Simulation summary

MnCrV₂ (space group P4/mmm, #123) was studied in r2SCAN, where its density of states at the Fermi level equals 0.54 per eV per atom.
NiCoSc₂ (space group Amm2, #38) was studied in r2SCAN, where its density of states at the Fermi level equals 0.74 per eV per atom.
Within HSE06, GaAu₂NiO₆ (space group C2/c, #15) is found to have a calculated lowest direct bandgap of 2.22 eV and a calculated Eg^SOC of 2.17 eV.
Within r2SCAN, MgNbTeO6 (space group P-31c) is found to have an electric field gradient Vzz at Mg of 0.30 ×10²¹ V/m², an asymmetry parameter of the electric field gradient at Mg of 0.00, a magnitude of the Mg quadrupole coupling constant of 1.43 MHz, a highest ν_NQR(Mg) of 0.428 MHz, an electric field gradient Vzz at Nb of 7.91 ×10²¹ V/m² and an asymmetry parameter of the electric field gradient at Nb of 0.00.
Within r2SCAN shifted to the HSE06 gap, RuULiO₆ (space group P3̄1c, #163) is found to have an index of refraction at 589 nm for light polarized perpendicular to the c-axis of 2.98 and an index of refraction for c-polarized light (589 nm) of 3.36.
Within r2SCAN+U shifted to the HSE06 gap, V₂P₃O₁₂ (space group P2₁/c, #14) is found to have a refractive index at 589 nm at 14° to the c axis of 2.45, a refractive index for 589 nm light polarised parallel to the b-axis of 2.53 and a refractive index for 589 nm light polarised at an angle of 21° to the a-axis of 2.65.
TiSrLi₂O₄ (space group P3₁21, #152) was studied in r2SCAN, where its formation energy from the elements equals -2.93 eV/atom.
AuY₃S₆ (space group P1̄, #2) was studied in r2SCAN, where its electron effective mass along a direction 10° from [001] equals 0.49 m₀, its electron effective mass me* (11° off the b-axis) equals 0.66 m₀ and its electron effective mass m* along a direction tilted 14° from the reciprocal axis a* equals 7.1 m₀.
Within r2SCAN, Ir₃CoLa₂As₄ (space group P4̄m2, #115) is found to have a single-crystal elastic constant C11 of 217 GPa, a single-crystal elastic constant C12 of 97.5 GPa, a single-crystal elastic constant C13 of 113 GPa, a single-crystal elastic constant C33 of 233 GPa, a single-crystal elastic constant C44 of 66.5 GPa and a single-crystal elastic constant C66 of 43.6 GPa.
Er2UO6 (space group Immm) was studied in r2SCAN, where its mean atomic volume equals 12.2 Å3/atom.
Within r2SCAN, K₄H₅PO₁₆S₃ (space group P1, #1) is found to have an energy above the hull (EAH) of 0.0 meV per atom, a cohesive energy per atom of 4.26 eV/atom and a crystal density of 2.34 g/cm^3.
La5Si2B8 (space group P4/mbm) was studied in r2SCAN, where its imaginary part of the dielectric constant due to interband transitions at 3 eV equals 8.5 and its imaginary part of the dielectric constant due to interband transitions at 5 eV equals 9.2.
Within HSE06, Ni₉O₁₀ (space group P1̄, #2) is found to have a calculated lowest direct bandgap of 2.00 eV.
Sn3SbTe4 (space group I4/mmm) was studied in r2SCAN+rVV10, where its unscreened plasma frequency equals 3.96 eV, its square root of the mean-square Fermi velocity equals 7.57 ×10⁵ m/s, its resistivity–mean free path product (ρλ) equals 26.5 ×10⁻¹⁶ Ω m², its plasma frequency along the direction where it is lowest equals 3.26 eV, its plasma frequency along the direction where it is highest equals 4.27 eV and its product of resistivity and electron mean free path along the most favourable axis equals 24.5 ×10⁻¹⁶ Ω m².
Within r2SCAN + spin-orbit coupling, C₇H₁₀N₂O₆ (space group P2₁, #4) is found to have a bandgap (r2SCAN, SOC included) of 5.04 eV.
Ca2Au4Al3 (space group Cmce) was studied in r2SCAN, where its G-modulus equals 27.9 GPa, its Young's modulus equals 75.9 GPa, its Poisson's ratio σ equals 0.36, its crystal density equals 8.98 g/cm^3, its bulk modulus under hydrostatic loading equals 89.1 GPa and its universal anisotropic index equals 1.3.
Within r2SCAN, HoErO₂CN₂ (space group P3m1, #156) is found to have a formation energy from the elements of -2.45 eV/atom.
MnCrLaC₂ (space group I4̄m2, #119) was studied in r2SCAN, where its unscreened plasma frequency equals 2.94 eV, its square root of the mean-square Fermi velocity equals 3.48 ×10⁵ m/s, its resistivity–mean free path product (ρλ) equals 20.9 ×10⁻¹⁶ Ω m², its plasma frequency along the direction where it is lowest equals 1.64 eV, its plasma frequency along the direction where it is highest equals 3.41 eV and its product of resistivity and electron mean free path along the most favourable axis equals 15.8 ×10⁻¹⁶ Ω m².
LiLaZr2N4 (space group Cmcm) was studied in r2SCAN, where its calculated band gap equals 0.40 eV.
Within r2SCAN, In₄AuRh (space group P4/mmm, #123) is found to have a compression modulus of 90 GPa.
AlAu₂Y₂ (space group P4/mbm, #127) was studied in r2SCAN, where its mean atomic volume equals 22.6 Å3/atom.
Sm3FeAlS7 (space group P63) was studied in r2SCAN (remark: 4f levels left out; 4f moments left out), where its pressure coefficient of the band gap dE_g/dP equals -14.8 meV/GPa, its calculated derivative of the band gap with respect to ln V equals 0.97 eV, its calculated direct band gap deformation potential ∂Eg,dir/∂ln V equals 0.30 eV, its normalized volume derivative of the magnetic moment, (V/M)(dM/dV) equals 0.15 and its bulk modulus under hydrostatic loading equals 65.7 GPa.
Within r2SCAN, SnInYLa (space group Amm2, #38) is found to have a PDOS(EF) of tin 5p orbitals per eV per atom of Sn of 0.15.
C₂H₆O₆S₂Zn (space group Cc, #9) was studied in r2SCAN+rVV10, where its average QTAIM charge of Zn equals 1.41 e, its average QTAIM charge of H equals 0.28 e, its average QTAIM charge of C equals 0.40 e, its average QTAIM charge of O equals -1.29 e and its average QTAIM charge of S equals 1.93 e.